Calculated properties

crystal  symmetry  system  method  remark  defect formation energy [eV]
zirconium platinum silicide (ZrPtSi)  Pnma  neutral Pt vacancy defect (VPt), 24-atom cell, from the pure elements  RPBE  doubtful: it includes the strain energy of another functional's geometry  3.01
NaLiTa2O6  R3  neutral Li-on-Na antisite, 40-atom cell, from the pure elements  PBE  doubtful: it includes the strain energy of another functional's geometry  -0.37
hcp Re  P6$_{3}$/mmc  neutral Re self-interstitial (Re$_\text{i}$), 36-atom cell, from the pure elements  EAM (force field)  doubtful: the cell's symmetry or starting geometry may have kept it from a lower structure  14.72
titanium molybdenum carbide (Ti$_{2}$Mo$_{2}$C$_{3}$)  R3m  neutral Ti vacancy defect (VTi) (site 2 of 2), 28-atom cell, from the pure elements  SevenNet-l3i5 (machine-learned potential)  -  3.57
Hf$_{2}$Ti$_{2}$CN$_{3}$  R$\bar{3}$m  neutral C vacancy defect (VC), 32-atom cell, from the pure elements  MACE-MPA-0 (machine-learned potential)  -  1.68
niobium titanium oxide (NbTi$_{3}$O$_{8}$)  P2/m  neutral O vacancy defect (VO) (site 3 of 4), 24-atom cell, from the pure elements  PBEsol  -  5.49
WSeTe  P$\bar{6}$m2  neutral W on the Te site (WTe), under -0.5% of biaxial strain in the (0001) plane, 24-atom cell, from the pure elements  LDA  doubtful: it includes the strain energy of another functional's geometry  4.43
indium gallium arsenide (InGaAs$_{2}$)  R3m  neutral Ga vacancy defect (VGa) (site 2 of 2), 32-atom cell, from the pure elements  PET-OMat-S (machine-learned potential)  -  2.84
chalcopyrite AgGaS$_{2}$  -  neutral Ga vacancy defect (VGa), 32-atom cell, from the pure elements  MACE-MPA-0 (machine-learned potential)  -  4.21
BiSbSeTe$_{2}$  R3m  neutral Te self-interstitial (Te$_\text{i}$), 35-atom cell, from the pure elements  PBE+D3(BJ)  -  2.34
Fe4RhCo3  P4/mmm  neutral Rh vacancy, 32-atom cell, from the pure elements  r2SCAN  doubtful: it includes the strain energy of another functional's geometry  1.45
MoAlB MAB phase  -  neutral Mo vacancy defect (VMo), 30-atom cell, from the pure elements  AM05  doubtful: it includes the strain energy of another functional's geometry  3.13